Compound & Symmetry & System & Theory & Remark & Result \\
\hline
LaLuAl2O6 & P2_1/c & - & r²SCAN & - & density 5.976 g/cm³; mean distance to the nearest neighbour 1.856 Å; lattice constant a 9.242 Å; lattice constant b 5.253 Å; lattice constant c 5.320 Å; β of the conventional cell 93.48 ° \\
V3Cu3C & Fd-3m & - & PBE & - & energy of formation -0.12 eV/atom \\
In2GaAlN4 & P3m1 & (11-20) biaxial strain, ε = +1% & PET-OMAD-S (machine-learned potential) & - & energy relative to the unstrained cell 2.412 meV/atom; mean in-plane stress, positive in tension 2.897 GPa \\
NiZnSn2 & P-3m1 & -3% biaxial strain in the (0001) plane, other dimensions held & LDA & doubtful & energy relative to the unstrained cell 28.13 meV/atom \\